Li₄MgN₆Si₂Sr₂ (C2/m, No. 12) / DFT (r2SCAN) / LTC in the direction of easiest heat flow at room temperature from the phonon Boltzmann equation at the r2SCAN level: 3.72 W/m-K
O₄SnV (I4₁md, No. 109), temperature: 300 / DFT (r2SCAN) (remark: without scattering by spins) / LTC in the direction of easiest heat flow at room temperature from the phonon Boltzmann equation at the r2SCAN level: 2.89 W/m-K / directionally averaged lattice thermal conductivity κl at room temperature for a monoisotopic composition (Peierls–Boltzmann equation, r2SCAN): 2.85 W/m-K / lattice thermal conductivity κa at room temperature from r2SCAN BTE calculations: 2.83 W/m-K / lattice thermal conductivity along the b axis at room temperature (BTE, r2SCAN): 2.83 W/m-K / lattice thermal conductivity κL in the c direction at room temperature from the phonon BTE with the r2SCAN functional: 2.89 W/m-K
geikielite (MgTiO3) (R-3) / r2SCAN+rVV10 / LTC in the direction of easiest heat flow at room temperature from the phonon Boltzmann equation at the r2SCAN level: 13.37 W/m-K
calcium-ferrite-type CaGa₂O₄ (Pnma, No. 62) / DFT (r2SCAN) / LTC in the direction of easiest heat flow at room temperature from the phonon Boltzmann equation at the r2SCAN level: 10.65 W/m-K / r2SCAN isotope effect P = (κ_pure − κ_nat)/κ_nat on the lattice thermal conductivity at room temperature: 0.88 %
MgIn10O16 (R3m) / DFT (r2SCAN) / LTC in the direction of easiest heat flow at room temperature from the phonon Boltzmann equation at the r2SCAN level: 7.92 W/m-K
Cd4Se3S (Pmn21) / r2SCAN+rVV10 / LTC in the direction of easiest heat flow at room temperature from the phonon Boltzmann equation at the r2SCAN level: 4.90 W/m-K
AlBaInTe₄ (P4/nbm, No. 125) / DFT (r2SCAN) / LTC in the direction of easiest heat flow at room temperature from the phonon Boltzmann equation at the r2SCAN level: 2.17 W/m-K
CaSc₂Te₄ (P2/m, No. 10) / r2SCAN+rVV10 / LTC in the direction of easiest heat flow at room temperature from the phonon Boltzmann equation at the r2SCAN level: 5.78 W/m-K
AsBeLi (P4/nmm, No. 129) / DFT (r2SCAN) / LTC in the direction of easiest heat flow at room temperature from the phonon Boltzmann equation at the r2SCAN level: 9.98 W/m-K / r2SCAN isotope effect P = (κ_pure − κ_nat)/κ_nat on the lattice thermal conductivity at room temperature: 0.3 %
BeCu₂GeS₄ (I4̄, No. 82), temperature: 300 / DFT (r2SCAN) / LTC in the direction of easiest heat flow at room temperature from the phonon Boltzmann equation at the r2SCAN level: 8.29 W/m-K / directionally averaged lattice thermal conductivity κl at room temperature for a monoisotopic composition (Peierls–Boltzmann equation, r2SCAN): 8.32 W/m-K / 4-phonon to total scattering rate ratio for heat-carrying modes (phonon BTE, r2SCAN, 300 K): 11.9 % / phonon mean-free-path at a normalised accumulated thermal conductivity of 0.5 at room temperature (Peierls–Boltzmann equation, r²SCAN): 160.6 nm / lattice thermal conductivity κa at room temperature from r2SCAN BTE calculations: 8.24 W/m-K / lattice thermal conductivity along the b axis at room temperature (BTE, r2SCAN): 8.24 W/m-K
Ag₂AlInSe₄ (I4̄, No. 82) / DFT (r2SCAN) / LTC in the direction of easiest heat flow at room temperature from the phonon Boltzmann equation at the r2SCAN level: 0.69 W/m-K
AsGa₂P (P4̄m2, No. 115), temperature: 300 / DFT (r2SCAN) / LTC in the direction of easiest heat flow at room temperature from the phonon Boltzmann equation at the r2SCAN level: 40.34 W/m-K / directionally averaged lattice thermal conductivity κl at room temperature for a monoisotopic composition (Peierls–Boltzmann equation, r2SCAN): 38.09 W/m-K / 4-phonon to total scattering rate ratio for heat-carrying modes (phonon BTE, r2SCAN, 300 K): 8.8 % / phonon mean-free-path at a normalised accumulated thermal conductivity of 0.5 at room temperature (Peierls–Boltzmann equation, r²SCAN): 357.6 nm / lattice thermal conductivity κa at room temperature from r2SCAN BTE calculations: 40.34 W/m-K / lattice thermal conductivity along the b axis at room temperature (BTE, r2SCAN): 40.34 W/m-K [experiment: GaP0.5As0.5 (alloy, F-43m): thermal conductivity = 0.14 W/(cm K) (polycrystal, 273 K, Te-, Se- or Si-doped, n = 2-4e18 cm-3)]
NdMoO4Br (P-1) / DFT (r2SCAN) / LTC in the direction of easiest heat flow at room temperature from the phonon Boltzmann equation at the r2SCAN level: 1.44 W/m-K
Al₂GaP₃ (Cc, No. 9) / DFT (r2SCAN) / LTC in the direction of easiest heat flow at room temperature from the phonon Boltzmann equation at the r2SCAN level: 40.10 W/m-K / r2SCAN isotope effect P = (κ_pure − κ_nat)/κ_nat on the lattice thermal conductivity at room temperature: 2.2 %
chalcopyrite As₂BeSi / r2SCAN+rVV10 / LTC in the direction of easiest heat flow at room temperature from the phonon Boltzmann equation at the r2SCAN level: 128.71 W/m-K
orthorhombic AsZn / DFT (r2SCAN) / LTC in the direction of easiest heat flow at room temperature from the phonon Boltzmann equation at the r2SCAN level: 3.54 W/m-K